First-principles data

Crystal; Space group; Case; Theory; Remark; Result
Cd4Hg3S6Se; P1; point defect Sb_S (site 6 of 6), substitution level 1/12; DFT-PBEsol; doubtful; "net spin moment of the cell 0.186 μB; largest spin moment on one atom 0.038 μB"
In2CrAlO6; R3; Hg substituting for Al, 1 in 4; HISS; -; "net spin moment of the cell 11 μB; largest spin moment on one atom 2.623 μB"
Ag2TlBiCl6; R3; point defect V_Ag (q = 0) (site 2 of 2), 30-atom host supercell; DFT-r2SCAN; doubtful; "net spin moment of the cell 0.391 μB; largest spin moment on one atom 0.090 μB"
K2AgCoH6; P-3m1; neutral Co interstitial, 30-atom cell; MS-PBEl; -; "net spin moment of the cell 3 μB; largest spin moment on one atom 1.598 μB"
Cs2MnF2Cl4; I4/mmm; point defect H_i (q = 0), 36-atom host supercell; optPBE-vdW; -; "net spin moment of the cell 13 μB; largest spin moment on one atom 2.887 μB"
Rb5SrK2Zn4Ge4; Cm; far configuration; DFT-r2SCAN; doubtful; net spin moment of the cell 0.000 μB
Ba2LaRuO6; P-1; point defect Mn_Ru, substitution level 1/4; DFT-PBEsol; not the ground state; "net spin moment of the cell 11 μB; largest spin moment on one atom 2.518 μB"
HgZn2Se3; P3m1; Fe substituting for Zn (site 4 of 4), 1 in 12; DFT-PBEsol; doubtful: the moment doesn't fit the electron count, so bands are partly filled on this k-mesh; "net spin moment of the cell 4.222 μB; largest spin moment on one atom 3.233 μB"
NaCNS; Pnma; point defect Cl_S, substitution level 1/8; DFT-r2SCAN; -; "net spin moment of the cell 1 μB; largest spin moment on one atom 0.348 μB"
caesium iodate (CsIO3); Pmn21; point defect N_O (5-fold site), substitution level 1/18; optB88-vdW; -; "net spin moment of the cell 1 μB; largest spin moment on one atom 0.859 μB"
BeCu2SiSe4; I-42m; point defect As_Se, dopant: As, 5%; DFT-r2SCAN; -; "net spin moment of the cell 0.922 μB; largest spin moment on one atom 0.135 μB"
α-nickel(II) molybdate; -; point defect Al_Ni (site 1 of 2), substitution level 1/4; DFT-r2SCAN; -; "net spin moment of the cell 5 μB; largest spin moment on one atom 1.637 μB"